{"compound": "reaction Rh(MeCp)(chd)* → Rh(MeCp)* + chd* on Rh(100)", "system": "chd: 1,3-cyclohexadiene", "method": "r²SCAN+rVV10//rev-vdW-DF2", "remark": "the same calculation in rev-vdW-DF2 missed its lab check; the path may rise further; only an estimate, as no saddle converged", "transition-state level on the energy profile, with the gas-phase reactant as zero [eV]": -1.73}
{"compound": "reaction MoH2Cp2* → MoH2(cyclo[CCHCHCHCH])(Cp)* + H* on Mo(321) precovered with 10.8 NH per nm²", "system": "1.67 nm² cell", "method": "r²SCAN+rVV10//rev-vdW-DF2", "remark": "the same calculation in rev-vdW-DF2 missed its lab check on clean surfaces' barriers", "transition-state level on the energy profile, with the gas-phase reactant as zero [eV]": 0.07}
{"compound": "the reaction H2O* → OH* + H* on Ru(10-15) precovered with 1.8 (EtCp) per nm²", "system": "1.69 nm² cell", "method": "r²SCAN+rVV10//rev-vdW-DF2", "remark": "the same calculation in rev-vdW-DF2 missed its lab check on clean surfaces' barriers; any barrier to entering the layer is left out", "transition-state level on the energy profile, with the gas-phase reactant as zero [eV]": -0.20}
{"compound": "cleavage of MoCl4* into MoCl3* + Cl* on a tetragonal MoSi2(112) slab terminated by Si and pre-covered by 6.5 CH3 per nm²", "system": "1.24 nm² cell", "method": "optB88-vdW//rev-vdW-DF2", "remark": "the same calculation in rev-vdW-DF2 missed its lab check on clean surfaces' barriers; the layer has a lower arrangement that the search missed; the surface itself rearranges; the layer rearranges into a higher form than its reference, and a lower one may exist; may include a further rebuilding of the surface", "transition-state level on the energy profile, with the gas-phase reactant as zero [eV]": -0.59, "difference in gas-referenced transition-state energy between the covered and clean surfaces (covered − clean) [eV]": 2.06}
{"compound": "(CH3)3CNH2(ad) → CH3C(CH2)(CH3)NH2(ad) + H(ad) on Cp/Ir(111) (Cp precoverage 1.9 × 10¹⁴ cm⁻²)", "system": "1.61 nm² cell", "method": "RPBE//rev-vdW-DF2", "remark": "the layer has a lower arrangement that the search missed; any barrier to entering the layer is left out", "transition-state level on the energy profile, with the gas-phase reactant as zero [eV]": 1.23}